- Ga₃InN₄ in P3m1, trigonal, neutral gallium vacancy (site 1 of 6), simulation box of 48 atoms: r2SCAN meta-GGA net μ_spin per cell 3 μ_B, maximum site-projected spin moment 0.600 μ_B
- α-cristobalite germania in P4₁2₁2, tetragonal, silver-on-germanium substitution, on 1 of 8 sublattice sites: OFR2 net μ_spin per cell 1 μ_B, maximum site-projected spin moment 0.187 μ_B
- NbOBrI₂ in C2, monoclinic, neutral oxygen vacancy, simulation box of 30 atoms: rVV10 (remark: doubtful: the cell isn't fully relaxed) net μ_spin per cell 2 μ_B, maximum site-projected spin moment 0.299 μ_B
- Ag₂BC₁₁F₁₀ in Cm, monoclinic, intermediate pair: HLE16 net μ_spin per cell 2 μ_B, maximum site-projected spin moment 0.353 μ_B
- anorpiment (As2S3) in P-1, Pb substituting for As (site 1 of 4), 1 in 16: DFT-LDA (remark: doubtful) net μ_spin per cell 0.019 μ_B, maximum site-projected spin moment 0.003 μ_B
- Bi₂OS₂ in P4/nmm, tetragonal, carbon-on-sulfur substitution (4-fold site), 25% C doping: DFT-LDA (remark: doubtful: the moment doesn't fit the electron count, so bands are partly filled on this k-mesh) net μ_spin per cell 1.278 μ_B, maximum site-projected spin moment 0.630 μ_B
- gallium tantalate (GaTaO₄) in I4₁md, tetragonal, tungsten-on-tantalum substitution, on 1 of 8 sublattice sites: GGA-PBEsol net μ_spin per cell 1 μ_B
- CuIrSrO₅ in C2/c, monoclinic, neutral oxygen vacancy (site 2 of 3), simulation box of 32 atoms: HSE06 hybrid DFT (remark: doubtful) net μ_spin per cell 6 μ_B, maximum site-projected spin moment 1.540 μ_B
- SnAg₂MgS₄ in P4̄2m, tetragonal, arsenic-on-sulfur substitution, on 1 of 16 sublattice sites: mBEEF net μ_spin per cell 1 μ_B, maximum site-projected spin moment 0.257 μ_B
- YAlCO in P63mc, neutral C vacancy, 32-atom cell: r2SCAN meta-GGA (remark: doubtful) net μ_spin per cell 0.125 μ_B, maximum site-projected spin moment 0.013 μ_B
- Bi₂CuCs₅ in R3̄m, rhombohedral, neutral bismuth-on-copper antisite defect, simulation box of 32 atoms: optB88-vdW (remark: doubtful: the moment doesn't fit the electron count, so bands are partly filled on this k-mesh) net μ_spin per cell 0.923 μ_B, maximum site-projected spin moment 0.264 μ_B
- MnBaS₂O₈ in P321, trigonal, neutral lithium interstitial, simulation box of 36 atoms: r²SCAN+rVV10 net μ_spin per cell 14.07 μ_B, maximum site-projected spin moment 4.189 μ_B
- L10 manganese aluminum, lutetium-on-manganese substitution, on 1 of 16 sublattice sites: HSE06 hybrid DFT (remark: doubtful) net μ_spin per cell 51.58 μ_B
- SnIn₂SrO₆ in R3, rhombohedral, gallium-on-tin substitution, on 1 of 4 sublattice sites: GGA-PBEsol net μ_spin per cell 1 μ_B, maximum site-projected spin moment 0.159 μ_B
- BeB₂C₂ in Pmmn, orthorhombic, mercury-on-boron substitution (site 3 of 3), on 1 of 16 sublattice sites: DFT-LDA (remark: doubtful: the moment doesn't fit the electron count, so bands are partly filled on this k-mesh) net μ_spin per cell 0.809 μ_B, maximum site-projected spin moment 0.066 μ_B
- LaAsS in Pnma, orthorhombic, phosphorus-on-sulfur substitution, on 1 of 8 sublattice sites: r²SCAN+D3(BJ)-ATM net μ_spin per cell 1 μ_B, maximum site-projected spin moment 0.475 μ_B
- Li₂KRbSe₂ in P4mm, tetragonal, bismuth-on-selenium substitution (site 2 of 2), on 1 of 8 sublattice sites: TASK net μ_spin per cell 1 μ_B, maximum site-projected spin moment 0.371 μ_B
- IGZO (InGaZnO₄) in R3m, rhombohedral, cadmium-on-indium substitution, on 1 of 4 sublattice sites: DFT-LDA net μ_spin per cell 0.969 μ_B, maximum site-projected spin moment 0.088 μ_B
- trirutile-type nickel tantalate, lead-on-nickel substitution, on 1 of 4 sublattice sites: GGA-PBEsol net μ_spin per cell 6 μ_B, maximum site-projected spin moment 1.571 μ_B
- face-centered cubic nickel, substitutional hafnium, on 1 of 27 sublattice sites: DFT-LDA (remark: doubtful) net μ_spin per cell 12.04 μ_B
- CuYS₂ in P2₁2₁2₁, orthorhombic, antimony-on-sulfur substitution (site 1 of 2), on 1 of 16 sublattice sites: GGA-PBEsol (remark: doubtful) net μ_spin per cell 0.315 μ_B, maximum site-projected spin moment 0.054 μ_B
- silicon-I, substitutional tellurium, on 1 of 54 sublattice sites: DFT-LDA (remark: doubtful) net μ_spin per cell 0.000 μ_B
- 3C-SiC in F-43m, Li substituting for Si, 1 in 27: r2SCAN meta-GGA (remark: doubtful: two programs disagree under PBEsol) net μ_spin per cell 3 μ_B
- VB2F8 in C2/m, neutral Cu interstitial, 33-atom cell: rVV10 net μ_spin per cell 10 μ_B, maximum site-projected spin moment 2.572 μ_B